Calculated properties

At the r²SCAN level, a PtNi$_3$(001) slab in C2/m (film 8.5 angstroms in thickness) shows an electronic DOS in a window of about ±0.2 eV centered on the Fermi energy of 0.959 states/eV per atom, a DOS spin polarization near E$_F$ of -73.53 % and a largest local magnetic moment (spin contribution) of 0.971 Bohr magnetons.

According to GGA-PBE, a neutral S vacancy defect (site 2 of 2) in 4H-ZnS (biaxially strained by +2.4% in the (0001) plane, supercell of 32 atoms, sulfur-rich) has a formation energy E$_f$ of 3.6 eV.

At the PBE+D3 level, a neutral Bi antisite on the K site in KBiS$_2$ in R$\bar{3}$m (28-atom cell, chemical potentials of the pure elements) (remark: doubtful: it includes the strain energy of another functional's geometry) shows a formation energy E$_f$ of 3.2 eV.

According to PBEsol+D3, InGa$_2$P$_3$ in P3m1 (remark: doubtful: it includes the strain energy of another functional's geometry) has a formation energy from the elements of -0.3 eV atom⁻¹.

Experimentally, SnO (P4/nmm) has an ionisation energy of 4.65 eV (film, p-type, measured in air, photoelectron spectroscopy in air). According to HSE06+D3(BJ)-ATM, a free-standing 2D crystal of SnO in Pmn2$_1$ (thickness of 4 layers) has an ionization potential of 5.4 eV.

According to GGA-PBEsol, a PtNiGe$_2$(010) slab in Pmc2$_1$ (film 11.9 angstroms in thickness) has a surface energy of 1.9 J m-2.

According to GGA-PBE, the (10-10) surface of Ni2In3 in P-3m1 (7.7 Å film) has a work function of 4.3 eV.

At the r2SCAN+D3(BJ) level, Ge substituting for Sb (site 5 of 5) in InAl4Sb5 in Cm (1 in 15) shows a computed maximum gap around the Fermi energy of 1.145 eV and a computed energy gap between occupied and unoccupied states of 0.000 eV.

At the LDA level, the (010) surface of CdZnO2 in Cm (6.8 Å film) shows an ionization potential of 6.2 eV.

According to GGA-PBE, a N-on-O substitution (next to 1 Sb) in Cs$_2$BiSbO$_4$ in C2 (6.25% N substitution) has a lattice parameter a of 8.417 Å, a b-axis lattice constant of 9.980 Å, a cell parameter along the c axis of 5.918 Å, a mean shortest interatomic distance from the doping site of 2.014 Å and a volumetric strain based on volume per atom of 1.065 %.

At the GGA-PBE level, an InAl$_2$P$_3$(100) slab in Imm2 (film 8.0 angstroms in thickness) shows an electron affinity of 4.1 eV.

According to GGA-PBE, a WMoN$_2$(11$\bar{2}$0) slab in P3m1 (film 5.8 angstroms in thickness) (remark: doubtful: it includes the strain energy of another functional's geometry) has a surface energy of 1.4 J m-2.

At the r2SCAN+rVV10 level, a neutral Fe vacancy defect in FeBr$_3$ in R$\bar{3}$ (32-atom supercell at -2.4% (0001) epitaxial strain) (remark: doubtful) shows a total magnetic moment per cell of 2 Bohr magnetons and a largest local magnetic moment (spin contribution) of 3.826 Bohr magnetons.

At the AM05 level, RuVO$_4$ in Cmmm shows an electronic DOS in a window of about ±0.2 eV centered on the Fermi energy of 0.572 states/eV per atom.

At the GGA-PBEsol level, a sheet of Al3In2GaSe6 (remark: doubtful) shows an electron affinity of 3.7 eV.

At the PBE0@PBE level, Ge$_3$Si$_3$N$_8$ in Pm shows a computed maximum gap around the Fermi energy of 5.327 eV and a computed energy gap between occupied and unoccupied states of 5.327 eV.

According to PET-OMat-S+D3(BJ) (machine-learned potential), Te substituting for As in zinc-blende GaAs in F-43m (1 in 16) has a substitutional energy of 0.4 eV.

According to Stillinger-Weber (force field), Zn$_5$CdSe$_3$Te$_3$ in P31m has a K$_0$ of 68 GPa.

According to GGA-PBE, a ZrTiGeSi$_3$(100) slab in C2 (film 4.3 angstroms in thickness) has a computed band gap of 0.0 eV.

At the r2SCAN+D3(BJ) level, a P-on-Se substitution (site 1 of 6) in NbW$_3$S$_2$Se$_6$ in P3m1 (1 of 18 replaced) shows an electronic DOS in a window of about ±0.4 eV centered on the Fermi energy of 0.298 states/eV per atom.

According to GGA-PBE, the (110) surface of SnPtSe4 in Imma (8.2 Å film) has an electron affinity of 5.1 eV.

At the r2SCAN+D4 level, a neutral O vacancy in Ba2OI2 in Ibam (30-atom cell) (remark: doubtful: the moment doesn't fit the electron count, so bands are partly filled on this k-mesh) shows a total magnetic moment per cell of 0.980 Bohr magnetons and a largest local magnetic moment (spin contribution) of 0.025 Bohr magnetons.

At the PET-OMAD-S (machine-learned potential) level, a S-on-As substitution (site 2 of 4) in GaAl$_5$As$_6$ in Pmm2 (1 of 12 replaced) shows a substitutional energy of -0.5 eV.

At the GGA-PBEsol level, a neutral S vacancy in a sheet of Sb2SSeTe (35-atom cell) (remark: doubtful) shows an ionization potential of 5.1 eV.

According to EAM (force field), CuAl$_3$ in C2/m has a volume of 14 A^3/atom.

At the PW91 level, a neutral Mn vacancy defect in NaMnSb in P4/nmm (24-atom cell, chemical potentials of the pure elements) (remark: doubtful: it includes the strain energy of another functional's geometry) shows a formation energy E$_f$ of 1.1 eV.

At the GGA-PBE level, a RuIr(11$\bar{2}$0) slab in P$\bar{6}$m2 (film 8.1 angstroms in thickness) (remark: doubtful: it includes the strain energy of another functional's geometry) shows a surface energy of 3.4 J m-2.

At the GGA-PBEsol level, a neutral In vacancy defect (site 5 of 5) in In$_5$Al$_3$P$_8$ in R3m (supercell size: 48 atoms) shows a total magnetic moment per cell of 1.038 Bohr magnetons and a largest local magnetic moment (spin contribution) of 0.302 Bohr magnetons.

According to GGA-PBE, a S-on-N substitution in wurtzite AlN (1 of 24 replaced) has a lattice parameter a of 3.158 Å, a cell parameter along the c axis of 5.092 Å, a ⟨d$_{NN}$⟩ (dopant site, 4-fold coordination) of 2.254 Å and a volumetric strain based on volume per atom of 3.296 %.

At the LDA level, a TiMoSi$_2$(010) slab in P$\bar{6}$m2 (film 4.4 angstroms in thickness) shows a computed band gap of 0.0 eV.

According to LDA, the (101) surface of Ni2TlS2 in I4/mmm (10.7 Å film) has an electronic DOS in a window of about ±0.2 eV centered on the Fermi energy of 0.859 states/eV per atom.

According to PET-OMat-S (machine-learned potential), a Sb-on-Ge substitution (site 1 of 2) in GeSi$_6$ in P1 (1 of 4 replaced) has a substitutional energy of 0.9 eV.